Pt2Ni3 [I4/mmm], (110) surface, 5.7 Å film by hybrid DFT (HSE06) (remark: doubtful: the cells may be in different spin or electronic states, so their differences needn't come from the stated change) → magnetic moment per atom 0.78 μ_B/atom
chalcopyrite zinc silicon diphosphide [I-42d] by DFT-PBEsol → Voigt–Reuss–Hill shear modulus 55.48 GPa, VRH Young's modulus 138.8 GPa, elastic tensor component C11 144.3 GPa, elastic tensor component C12 64.53 GPa, elastic tensor component C13 68.90 GPa, elastic tensor component C33 142.6 GPa
SnSiC2 [R3m], Al substituting for Sn, 1 in 7 by DFT (r2SCAN) → lattice parameter a 3.283 Å, unit cell dimension c 17.18 Å, doped-site bond distance d_avg, averaged over the 3 nearest neighbours 1.965 Å, change in average atomic volume -2.191 %
Au3Ag3Al2 [P-62m], (10-10) surface, 12.5 Å film by DFT (r2SCAN) → electron work function 4.62 eV
Ba2MgMoO6 [Fm-3m], Zn substituting for Mg, 1 in 4 by BLYP (remark: doubtful: it includes the strain energy of another functional's geometry) → energy of substitution 2.92 eV
orthorhombic LaAu2ZnGa [F222] by hybrid DFT (HSE06) → average DOS within approximately ±0.4 eV of the Fermi level 0.514 states/eV per atom
rhombohedral Sc3C (11-20) [R-3m], 8.2 Å thick by MACE-MPA-0 (machine-learned potential) → E_surf 1.42 J/m^2
tetragonal CdAs2 (cadmium diarsenide) [I4122], substitutional Ag impurity at the As site, 1 of 16 replaced by DFT-PBEsol → energy of substitution 1.63 eV